Simulation summary

CsRb3P2I10 (space group Pmm2, #25) was studied in DFT (PBEsol), where its formation energy from the elements equals -0.98 eV atom⁻¹.